Computed values

formula  symmetry  theory  bulk modulus [GPa]
HfFeAl5  #123  MACE-MPA-0 (machine-learned potential)  139